Simulation summary

We ran PBE0-D3(BJ)/SMD//B3LYP-D4 on Si–Si oxidation by HO₂⁻(aq) in silicon modeled as the Si(SiH₃)F₂-SiH₃ cluster (with 2 extra water molecules treated explicitly, 1 mol L⁻¹ etchant, oxidation via a multistep mechanism) (remark: this method missed its lab check; the change with temperature is unreliable) and found that its log10 k (Eyring, per bond, k in s⁻¹, 80 °C, 1 M etchant) is 7.5.
When the Si–C bond-breaking reaction of SiF₃-CH₂Si(OH)₃ (a cluster modeling SiC or SiCO) with OH⁻ in water (explicit solvation by 3 further H2O, 1 mol dm⁻³ etchant, by an associative mechanism) is calculated with r²SCAN-D4/SMD//B3LYP-D4 (remark: this method missed its lab check; the change with temperature is unreliable), the log10 k (Eyring, per bond, k in s⁻¹, 80 °C, 1 M etchant) is -6.1.
We ran r²SCAN-D4/SMD//B3LYP-D4 on the aqueous cleavage of the Ge-Ge bond of Ge(GeH3)3-GeH3 (a cluster model of germanium) by water (helped by NH3) (3 further explicit waters, etchant at 1 mol/L, direct path with no adduct) (remark: this method missed its lab check; the change with temperature is unreliable; ωB97M-V's barriers for Ge and SiGe are far above those from measured etch rates) and found that its log10 k (Eyring, per bond, k in s⁻¹, 80 °C, 1 M etchant) is -7.6.
When the aqueous cleavage of the Si-O bond of Si(OH)3-OC(O)CH3 (a cluster model of deposited SiO2) by F⁻ (explicit solvation by 3 further H2O, 1 mol dm⁻³ etchant, by an associative mechanism) is calculated with ωB97M-V/C-PCM//B3LYP-D4 (remark: this method missed its lab check; the change with temperature is unreliable), the log10 k (Eyring, per bond, k in s⁻¹, 80 °C, 1 M etchant) is 7.6.
When water-induced Si–Si bond scission in the Si(SiH₃)F₂-SiH₃ cluster model of silicon in aqueous solution (no explicit water beyond the model, etchant concentration 1 mol·L⁻¹, direct mechanism, no adduct formed) is calculated with PBE0-D3(BJ)/SMD//B3LYP-D4 (remark: this method missed its lab check; the change with temperature is unreliable), the per-bond log10 TST rate (rate in s⁻¹) in water alone at T = 80 °C is -8.3 and the per-bond log10 TST rate (rate in s⁻¹) in water alone at T = 160 °C is -5.2.
When the aqueous-phase Si–O bond cleavage of Si(NH₂)₃–OSiH₃ (silicon oxynitride cluster) by HF alongside HCl (associative mechanism, 3 additional explicit waters, preformed etchant complex at 1 mol/L) is calculated with LC-ωPBE-D3(BJ)/SMD//B3LYP-D4 (remark: this method missed its lab check; the change with temperature is unreliable; probably overstates the barrier, as another protonated group would leave first), the log₁₀(k_TST/s⁻¹) per bond (80 °C, [preassociated etchant] = 1 M) is -2.5.
We ran ωB97M-V/C-PCM//B3LYP-D4 on the aqueous cleavage of the Si-O bond of Si(OH)3-OGe(OH)3 (a cluster model of SiGe's oxide) by HF with HCl (associative mechanism, 3 additional explicit waters, preformed etchant complex at 1 mol/L) (remark: this method missed its lab check; the change with temperature is unreliable) and found that its log₁₀(k_TST/s⁻¹) per bond (80 °C, [preassociated etchant] = 1 M) is 2.1.
We ran r²SCAN-D4/SMD//B3LYP-D4 on the wet-etch step in which H₂SO₄ in water breaks the Zr-O bond of the ZrO₂ cluster model Zr(OH)₃-OZr(OH)₃ (extra explicit H2O: 3, etchant: 1 mol/L, preassociated, pathway: metal binds incoming ligand first) (remark: this method missed its lab check; the metal has fewer neighbors than in many solids, so may react far more easily than its film; the metal may hold too few waters; ωB97M-V's barriers on metals are below measured ones; forms with a further bridge, which can be much lower, were left out) and found that its log₁₀(k_TST/s⁻¹) per bond (25 °C, [preassociated etchant] = 1 M) is 4.2.
We ran ωB97M-V/C-PCM//B3LYP-D4 on Si–O bond cleavage in Si(OSiH₃)₂F-OSiH₃ (a cluster model of SiO₂) by H₃PO₄ together with H₃O⁺ in aqueous solution (associative mechanism, 3 additional explicit waters, preformed etchant complex at 1 mol/L) (remark: this method missed its lab check; the change with temperature is unreliable) and found that its log₁₀(k_TST/s⁻¹) per bond (80 °C, [preassociated etchant] = 1 M) is -0.9 and its log₁₀(k_TST/s⁻¹) per bond (160 °C, [preassociated etchant] = 1 M) is -0.4.
When the aqueous cleavage of the Si-O bond of Si(OSiH3)F2-OSiH3 (a cluster model of SiO2) by H3PO4 (2 further explicit waters, etchant at 1 mol/L, associative path) is calculated with ωB97M-V/C-PCM//B3LYP-D4 (remark: this method missed its lab check; the change with temperature is unreliable), the log10 k (Eyring, per bond, k in s⁻¹, 80 °C, 1 M etchant) is 1.6 and the log10 k (Eyring, per bond, k in s⁻¹, 160 °C, 1 M etchant) is 1.9.
When Si–Si oxidation by ClO⁻(aq) in silicon modeled as the SiH₂(OH)-SiH₃ cluster (oxidation by a one-step mechanism, 1 mol dm⁻³ etchant, 3 explicit water molecules added) is calculated with LC-ωPBE-D3(BJ)/SMD//B3LYP-D4 (remark: this method missed its lab check; the change with temperature is unreliable; only the oxidant's O transfer was searched, and its Cl transfer may be much faster), the log10 k (Eyring, per bond, k in s⁻¹, 80 °C, 1 M etchant) is 4.8.
We ran ωB97M-V/C-PCM//B3LYP-D4 on the Si-O bond cleavage of Si(OH)F₂-OH by aqueous HF together with HCl (associative mechanism, 3 additional explicit waters, preformed etchant complex at 1 mol/L) (remark: this method missed its lab check; the change with temperature is unreliable) and found that its log₁₀(k_TST/s⁻¹) per bond (80 °C, [preassociated etchant] = 1 M) is 4.6.
When the aqueous cleavage of the Si-H bond of SiH(NH2)2-H (a cluster model of hydrogen-rich nitride or polysilazane) by HF (explicit solvation by 3 further H2O, 1 mol dm⁻³ etchant, by an associative mechanism) is calculated with r²SCAN-D4/SMD//B3LYP-D4 (remark: this method missed its lab check; the change with temperature is unreliable; probably overstates the barrier, as another protonated group would leave first), the log10 k (Eyring, per bond, k in s⁻¹, 80 °C, 1 M etchant) is 1.4.
When the aqueous cleavage of the Si-O bond of SiF-O at a corner of the cube Si8O12, whose other corners bear H (a cluster model of SiO2) by H3PO4 (explicit solvation by 3 further H2O, 1 mol dm⁻³ etchant, by an associative mechanism) is calculated with PBE0-D3(BJ)/SMD//B3LYP-D4 (remark: this method missed its lab check; the change with temperature is unreliable), the log10 k (Eyring, per bond, k in s⁻¹, 80 °C, 1 M etchant) is 1.1 and the log10 k (Eyring, per bond, k in s⁻¹, 160 °C, 1 M etchant) is 1.1.
We ran r²SCAN-D4/SMD//B3LYP-D4 on the SiH(NH₂)₂-H cluster modelling H-rich nitride or polysilazane, with its Si-H bond oxidized by H₂O₂ in aqueous solution (with 3 extra water molecules treated explicitly, 1 mol L⁻¹ etchant, oxidation via a multistep mechanism) (remark: this method missed its lab check; the change with temperature is unreliable) and found that its log10 k (Eyring, per bond, k in s⁻¹, 80 °C, 1 M etchant) is 3.1.
When aqueous acid attack by H₃O⁺ on cluster-modeled AlN (AlCl₂(H₂O)-NH₂) with hydrolytic Al-N bond rupture (3 additional explicit water molecules, 1 M etchant, hydrolysis) is calculated with r²SCAN-D4/SMD//B3LYP-D4 (remark: this method missed its lab check; the change with temperature is unreliable; the metal has fewer neighbors than in many solids, so may react far more easily than its film; the metal may hold too few waters; ωB97M-V's barriers on metals are below measured ones), the log10 k (Eyring, per bond, k in s⁻¹, 80 °C, 1 M etchant) is 4.4 and the log10 k (Eyring, per bond, k in s⁻¹, 160 °C, 1 M etchant) is 5.0.